Calculated properties

V2AlC (0001) [P6_3/mmc]/BaO (100) [Fm-3m] junction
functional: r²SCAN+rVV10
minimum distance across the interface d_min: 1.74 Å
interfacial dipole: 3.41 eV

KrF2 (112) [I4/mmm]/LaInO3 (100) [Pnma] heterojunction
functional: r²SCAN+rVV10 with HSE06 band edges
ΔEv (KrF2 relative to LaInO3): -1.55 eV
ΔEc (KrF2 relative to LaInO3): -1.26 eV

Mo (110) on top of α-silicon nitride-type Si3N4 (0001)
functional: r²SCAN+rVV10
interface spacing: 1.50 Å

Nb3Ge on Ge (110)
functional: DFT (r2SCAN)
interfacial energy: 0.67 J m⁻²

P63/mmc Ti3AlC2(0001) on P-4m2 HgCdTe2(100) [zincblende (110)]
functional: r²SCAN+rVV10
minimum distance across the interface d_min: 2.66 Å
interfacial dipole: 0.52 eV

Cr on 4H-SiC(000-1)
functional: DFT (r2SCAN)
interfacial energy: 2.38 J m⁻²

HfO2 (100) [Pca2_1]/TaC (100) [Fm-3m] junction
functional: r²SCAN+rVV10
remark: this method missed its lab check
film electronic permittivity (out-of-plane): 4.64

largely disordered Ni3Hf gate on ZrO2, interfacial oxygen 4.5 nm⁻²
functional: DFT (r2SCAN)
remark: a learned potential made the glass
work function of the separated electrode: 4.408 eV

GaN covered by Al0.6Nb0.4O1.9
functional: dielectric-dependent PBE0
remark: a learned potential made the glass
calculated gate dielectric bandgap: 6.285 eV

Se substituting for Ge or Si at the PtSi(110)/Si0.5Ge0.5(111) interface, 1.25×10¹⁴ atoms/cm²
functional: hybrid DFT (HSE06)
remark: the reference site may not be converged; an idealized interface; the same calculation in r2SCAN failed its lab check
interface segregation energy with respect to a bulk-like site in Si0.5Ge0.5: -1.87 eV
interface segregation energy with respect to a bulk-like site in PtSi: -2.60 eV
dopant energy in bulk PtSi relative to bulk Si0.5Ge0.5: 0.73 eV

LuS (100) [Fm-3m]/CaTiO3 (010) [Pnma] junction
functional: r²SCAN+rVV10
minimum distance across the interface d_min: 2.14 Å
interfacial dipole: -1.51 eV

Ca3GeO (121) [Imma]/Si3N4 (10-10) [P31c] junction
functional: r²SCAN+rVV10
W_sep: 2.33 J m⁻²
minimum distance across the interface d_min: 2.29 Å
interfacial dipole: -1.98 eV

AgAlSe2 (103) [I-42d]/AgInSe2 (103) [I-42d] junction
functional: r²SCAN+rVV10
W_sep: 1.31 J m⁻²
closest atomic contact across the interface: 2.39 Å
interfacial dipole: 0.51 eV

interface of SrxCa1−xTiO3 (x = 0.5) with KNbO3 on a (001) YScO3 substrate
functional: a dielectric-dependent hybrid + SOC
remark: this method failed a lab check: barrier for electrons
ΔEc (KNbO3 relative to Sr0.5Ca0.5TiO3): -0.789 eV

Cu(001) on NiSi(011) (MnP structure)
functional: r²SCAN+rVV10
W_sep: 3.06 J m⁻²
work of adhesion (capped at twice the metal surface energy): 3.06 J m⁻²
equilibrium wetting angle θeq: 59 degrees
interface spacing: 1.62 Å

Cr2AlC (0001) [P6_3/mmc]/CeO2 (111) [Fm-3m] junction
functional: r²SCAN+rVV10
remark: this method failed a lab check: work of separation
W_sep: 2.83 J m⁻²

Ni3C (10-14) [R-3c]/InBr (010) [Cmcm] junction
functional: r²SCAN+rVV10
remark: this method failed a lab check: work of separation
W_sep: 1.85 J m⁻²

PtSSe on WSi2N4
functional: r²SCAN+rVV10 with HSE06 band edges
remark: this method failed a lab check: barrier for holes
ΔEv (WSi2N4 relative to PtSSe): 0.284 eV

Fd-3m ZnGa2O4(100) on Fm-3m PbSe(100)
functional: r²SCAN+rVV10 with HSE06 band edges
ΔEv (ZnGa2O4 relative to PbSe): -3.36 eV

Lu2Si2O7 (110) [C2/m] with a TiC (100) [Fm-3m] overlayer
functional: r²SCAN+rVV10 with HSE06 band edges
remark: this method failed a lab check: a barrier's change between two metals on one substrate
electron barrier height: 3.04 eV
hole barrier height: 3.68 eV

Fm-3m ZrO2(110), distorted by relaxation, on Fm-3m TiN(100)
functional: r²SCAN+rVV10
remark: this method missed its lab check
film material's bulk k-value (static, out-of-plane): 37.8
bulk high-frequency dielectric constant of the film material along the film normal: 5.33

Pmc21 ScAlN2(110) [wurtzite (10-10)] on F-43m GaP(110)
functional: r²SCAN+rVV10
W_sep: 1.25 J m⁻²
minimum distance across the interface d_min: 1.75 Å
interfacial dipole: -2.11 eV

In in place of Si at the interface of TiSi(010) on Si(110), 1.59×10¹⁴ per cm²
functional: hybrid DFT (HSE06)
remark: the contact is strongly strained; the reference site may not be converged; an idealized interface; the same calculation in r2SCAN failed its lab check
ΔE_seg (bulk Si → interface): -1.77 eV
interface segregation energy with respect to a bulk-like site in TiSi: -2.67 eV
transfer energy from bulk Si to bulk TiSi: 0.90 eV

crystalline Pt3Cu gate on Al2O3, interfacial oxygen 2 nm⁻²
functional: DFT (r2SCAN)
remark: a learned potential made the glass; this method failed its lab check
effective workfunction Φ_eff: 6.141 eV

Ag(001) on N-ended Ti3AlN(111) (antiperovskite structure)
functional: r²SCAN+rVV10
W_sep: 1.97 J m⁻²
work of adhesion (capped at twice the metal surface energy): 1.97 J m⁻²
equilibrium wetting angle θeq: 59 degrees
interface spacing: 1.68 Å

GeS (100) [Pnma] with a MoSi2 (001) [I4/mmm] overlayer
functional: r²SCAN+rVV10 with HSE06 band edges
remark: this method failed a lab check: a barrier's change between two metals on one substrate
electron barrier height: 0.65 eV
hole barrier height: 1.04 eV

AgNb gate on Al2O3
functional: DFT (r2SCAN)
remark: a learned potential made the glass
work function of the separated electrode: 3.930 eV
unrelaxed work of separation: 0.626 J m⁻²

HfO2 (110) [Fm-3m] with a Ti3Se4 (10-10) [P6_3/m] overlayer
functional: r²SCAN+rVV10 with HSE06 band edges
remark: this method failed a lab check: a barrier's change between two metals on one substrate
electron barrier height: 1.38 eV
hole barrier height: 4.06 eV

AuCu3 on AlGaN2(000-1)
functional: DFT (r2SCAN)
interfacial energy: 1.82 J m⁻²

K2HgO2 (001) [I4/mmm]/Cu3VSe4 (100) [P-43m] heterojunction
functional: r²SCAN+rVV10 with HSE06 band edges
ΔEv (K2HgO2 relative to Cu3VSe4): -0.47 eV
ΔEc (K2HgO2 relative to Cu3VSe4): 1.12 eV

interface of AlxGa1−xN (x = 0.125) with AlxGa1−xN (x = 0.625) on a (0001) GaN substrate
functional: HSE06 + SOC
ΔEc (Al0.625Ga0.375N relative to Al0.125Ga0.875N): 0.594 eV
calculated energy gap of Al0.125Ga0.875N: 3.466 eV
calculated energy gap of Al0.625Ga0.375N: 4.310 eV

ZrCl2 (0001) [R3m]/CdSe (110) [F-43m] junction
functional: r²SCAN+rVV10
W_sep: 0.19 J m⁻²
minimum distance across the interface d_min: 3.50 Å
interfacial dipole: -0.25 eV